DFT results

According to GGA-PBEsol, ordered Si0.125Ge0.875 (P-43m) has a formation energy of 0.01 eV/atom.